crystal & space group & case & method & remark & result \\
\hline
tetragonal CoFeGa$_{2}$ & P4/mmm & neutral V$_{\mathrm{Fe}}$, 32-atom supercell & DFT (PBEsol) & - & electronic density of states near the Fermi level (within about 0.4 eV) 0.862 states/eV per atom; spin polarization near the Fermi level -22.69 %; net spin magnetization integrated over the cell 2.047 Bohr magnetons; largest single-site spin moment (m$_{max}$) 1.099 Bohr magnetons \\
MoPt6Pd & P4/mmm & Ga substituting for Pt (next to 4 Pd and 8 Pt), 1 in 24 & hybrid DFT (HSE06) & - & electronic density of states near the Fermi level (within about 0.4 eV) 0.615 states/eV per atom \\
monoclinic Ag$_{6}$HgInMg$_{4}$ & P2/m & - & r2SCAN+SOC & doubtful: it includes the strain energy of another functional's geometry & enthalpy of formation -0.17 eV per atom \\
rhombohedral CuNi$_{3}$ (11$\bar{2}$0) surface & R$\bar{3}$m & film thickness 4.9 Å & MEAM (force field) & - & surface energy σ 1.83 J/m^2 \\
rhombohedral ordered Cd$_{0.25}$Zn$_{0.75}$Se$_{0.25}$Te$_{0.75}$ & R3m & Ga$_{\mathrm{Cd}}$, 1 out of 4 & DFT (r2SCAN) & - & energy of substitution 1.27 eV \\
tetragonal Fe$_{5}$GaTi$_{4}$ (101) surface & P4/mmm & film thickness 11.4 Å & r2SCAN+rVV10 & doubtful & largest single-site spin moment (m$_{max}$) 3.033 Bohr magnetons \\
tetragonal SbZr$_{2}$ (100) surface & I4/mmm & film thickness 8.2 Å & DFT (PBEsol) & - & E$_{vac}$ − E$_{F}$ 3.77 eV \\
TiTaMo4 & Cmmm & (010) surface, 4.8 Å film & DFT (PBEsol) & - & surface energy σ 3.94 J/m^2 \\
MgPd$_{2}$Sc$_{3}$ & - & (110) slab, approximately 12 Å thick & hybrid DFT (HSE06) & - & computed band-gap energy 0.00 eV \\
hexagonal AlCuZr & P$\bar{6}$m2 & - & r2SCAN+SOC & - & mean atomic volume 16.8 A^3/atom \\
rhombohedral I$_{6}$Li$_{2}$Te & R$\bar{3}$ & nanosheet, 1 ML & HSE12s & - & ionization energy 6.95 eV \\
monoclinic ordered HfS$_{1.25}$Se$_{0.25}$Te$_{0.5}$ & Pm & - & HSE06+D3 & - & mean interlayer d-spacing 6.427 Å \\
tetragonal ordered Si$_{0.5}$Sn$_{0.5}$ (001) surface & P4$_{3}$22 & 4.5-Å-thick slab passivated with hydrogen & LAK & - & electron affinity (EA) 2.94 eV \\
orthorhombic Ge$_{2}$Rh$_{5}$Si & Pbam & In$_{\mathrm{Si}}$, 1 out of 4 & vdW-DF2 & - & electronic density of states near the Fermi level (within about 0.4 eV) 0.538 states/eV per atom \\
monoclinic ordered SnS$_{0.2}$Se$_{0.8}$ & C2/m & - & PET-OMat-S (machine-learned potential) & - & enthalpy of formation -0.43 eV per atom \\
rhombohedral CdPb$_{2}$S$_{5}$Sn$_{2}$ & R$\bar{3}$m & - & DFT (PBEsol) & - & minimum optical phonon frequency ω$_{min}$ at the Γ point (imaginary modes negative) 38.54 1/cm \\